{"formula": "Na3GdO3", "sg": "Pm-3m", "xc": "HSE06", "ΔEf [eV atom⁻¹]": -2.09}